Simulation summary

r2SCAN on HSE06 geometries run on diamond cubic elemental silicon, nearest-neighbor Se_Si–V_Si pair, charge 0, spin 1, about C3v symmetry, nucleus: Si with 4 Si at 2.35 to 2.37 Å, 2.37 Å from the atom with the most spin, mean of 6 alike (remark: the ground state is unsure; the isotropic part lacks core polarization) finished: isotropic ²⁹Si hyperfine coupling a = -11.8 MHz, axial ²⁹Si hyperfine coupling b (A∥ = a + 2b) = -2.25 MHz